First-principles data

orthorhombic AuS3Sb (space group #36) by HSE06+D3(BJ) (remark: doubtful) → average electron effective mass 0.56 m_e
trigonal GaHKP (space group #156) by PBEsol → average electron effective mass 0.15 m_e
monoclinic Ge2PtS3Se3 (space group #8) by rVV10 (remark: doubtful: the gap is so narrow that the bands may be inverted) → average electron effective mass 0.40 m_e
GaSeF (space group P21/m) by LDA → average electron effective mass 0.36 m_e
monoclinic Br2Cs3FHRb (space group #6) by EV93 → average electron effective mass 0.77 m_e
monoclinic Se4SnY2 (space group #12) by TASK (remark: doubtful) → average electron effective mass 0.38 m_e
tetragonal AlLiS2 (space group #115) by PBEsol (remark: doubtful) → average electron effective mass 0.48 m_e
monoclinic CdSSe2TeZn3 (space group #8) by r²SCAN → average electron effective mass 0.13 m_e
BaCa2O3 (space group Immm) by HLE17 (remark: doubtful) → average electron effective mass 0.62 m_e
hexagonal CaKP (space group #189) by TASK → average electron effective mass 0.35 m_e
tetragonal Al2CO (space group #115) by PBEsol → average electron effective mass 0.26 m_e
orthorhombic Al3InO10Si2 (space group #34) by r²SCAN → average electron effective mass 0.42 m_e
rhombohedral Al2BGa2P5 (space group #160) by r²SCAN → average electron effective mass 0.22 m_e
cubic F6In2MgMn (space group #225) by PBEsol → average electron effective mass 0.40 m_e
monoclinic HgPS2Se (space group #12) by LMBJ → average electron effective mass 0.30 m_e
cubic BeLi2Si (space group #216) by HLE16 → average electron effective mass 0.41 m_e
tetragonal AlN6Sc2Y3 (space group #123) by r²SCAN → average electron effective mass 0.25 m_e
monoclinic Br2HgI2Zr2 (space group #12) by HSE06 (remark: doubtful: it relaxed to a cell whose proportions differ from the given one's by over 8%) → average electron effective mass 0.84 m_e
monoclinic F4LaTe4Y3 (space group #10) by PBEsol (remark: doubtful: the gap is so narrow that the bands may be inverted) → average electron effective mass 0.34 m_e
monoclinic CdPb3S4 (space group #12) by LDA (remark: doubtful) → average electron effective mass 0.22 m_e
tetragonal AgBa2O4Sc (space group #123) by r²SCAN → average electron effective mass 1.56 m_e
monoclinic Ca3Pb2Se6Sn (space group #12) by r²SCAN → average electron effective mass 0.13 m_e
orthorhombic BeS2Zn (space group #26) by PBEsol+U (remark: doubtful) → average electron effective mass 0.38 m_e
rhombohedral S2Se4Zr3 (space group #146) by rVV10 → average electron effective mass 0.56 m_e